[r²SCAN+rVV10] sodium calcium nitride (Na4Ca2N) (P-3m1, No. 164): modulus of elasticity in shear = 8 GPa, E = 20 GPa
[r²SCAN] InNbS2 (P-6m2): root-mean-square band velocity at EF = 4.44 10⁵ m/s